{"compound": "LiBeB3N4", "space_group": "P-6m2", "method": "r²SCANh", "formation energy [eV per atom]": -1.23}
{"compound": "La5NiSnAs (lanthanum nickel tin arsenide)", "space_group": "Fmmm, orthorhombic", "method": "r2SCAN", "remark": "the magnetic order is undecided", "largest atomic moment [μB]": 0.30, "magnetisation [T]": 0.00, "size of the spin polarisation at Fermi level [%]": 0.0, "lead of parallel spins over the best other order [meV per magnetic atom]": -3}
{"compound": "TiNiAl", "space_group": "P-62m", "method": "r2SCAN", "density [g/cm³]": 5.33, "energy above competing phases [meV/atom]": -6, "cohesive energy [eV/atom]": 4.89, "states at Fermi level [per eV per atom]": 0.52}
{"compound": "As4Si3", "space_group": "P-43m, cubic", "method": "AFQMC on cohesion (with the RPA's size correction)", "cohesive energy by AFQMC [eV per atom]": 3.74, "share of the cohesive energy that comes from correlation [%]": 55}
{"compound": "intermetallic BaHgPb", "space_group": "P3m1, trigonal", "method": "r2SCAN", "shear modulus [GPa]": 17, "Young's modulus [GPa]": 44}
{"compound": "LuHfTaO6 (lutetium hafnium tantalum oxide)", "space_group": "C2/c, monoclinic", "system": "start: r²SCAN", "method": "G0W0@r²SCAN", "least direct gap by G0W0 from r2SCAN [eV]": 6.21, "excess of the least direct gap over the band gap by G0W0 from r2SCAN [eV]": 0.04}
{"compound": "RbGaO2", "space_group": "Cmce", "method": "r2SCAN", "formation energy [eV per atom]": -1.99}
{"compound": "intermetallic Rh3Sn", "space_group": "I4/mmm, tetragonal", "method": "PBE", "theoretical band gap [eV]": 0.00}
{"compound": "KMn5O10 (potassium manganese oxide)", "space_group": "C2/m, monoclinic", "method": "r²SCAN+U", "theoretical band gap [eV]": 1.04}
{"compound": "HfRhSi", "space_group": "Pnma", "method": "PBE", "density [g/cm³]": 10.79, "energy above competing phases [meV/atom]": -105, "cohesive energy [eV/atom]": 6.62, "states at Fermi level [per eV per atom]": 0.72}
{"compound": "intermetallic DyRh4Pb", "space_group": "F-43m, cubic", "method": "r2SCAN", "density [g/cm³]": 12.48, "energy above competing phases [meV/atom]": 31, "states at Fermi level [per eV per atom]": 0.82}
{"compound": "S11SeV6", "space_group": "Pm, monoclinic", "method": "r²SCAN+rVV10", "bulk modulus [GPa]": 48}